CsScS2 [R-3m]; LAK; hole eff. mass (directional harmonic avg.) 0.591 m0
C17H15NO4 [P1], -1% biaxial strain in the (001) plane; rVV10 (remark: doubtful); hole eff. mass (directional harmonic avg.) 5.911 m0
hcp argon [P6<sub>3</sub>/mmc]; HSE06+D3 (remark: doubtful); hole eff. mass (directional harmonic avg.) 3.722 m0
Sr3ZrTi2O9 [Cmmm], at 6 GPa; DFT (PBEsol); hole eff. mass (directional harmonic avg.) 1.287 m0
wurtzite magnesium telluride [P6<sub>3</sub>mc]; WC; hole eff. mass (directional harmonic avg.) 0.444 m0
Ba<sub>3</sub>Y<sub>4</sub>O<sub>9</sub> [R3], -2% biaxial strain in the (10-10) plane; DFT (PBEsol); hole eff. mass (directional harmonic avg.) 1.068 m0; strain energy per atom 8.623 meV/atom; mean in-plane normal stress in the tension-positive convention -4.032 GPa
BaCuPS<sub>4</sub> [I-4]; PBEsol+D3(BJ) (remark: doubtful); hole eff. mass (directional harmonic avg.) 1.785 m0
MgCdZn<sub>2</sub>O<sub>4</sub> [R3m]; SCAN; hole eff. mass (directional harmonic avg.) 0.678 m0
HgB2C8N8 [P-3m1], at 1.5 GPa; r²SCAN+rVV10 (remark: doubtful); hole eff. mass (directional harmonic avg.) 3.905 m0
B<sub>5</sub>P<sub>2</sub>As<sub>2</sub>Sb [R3m]; DFT (PBEsol); hole eff. mass (directional harmonic avg.) 0.314 m0
Ca2CdSeO6 [Fm-3m]; DFT (r2SCAN) (remark: doubtful); hole eff. mass (directional harmonic avg.) 1.249 m0
tialite (dialuminium titanium pentaoxide), +2% uniaxial strain along [001]; vdW-DF2; hole eff. mass (directional harmonic avg.) 1.108 m0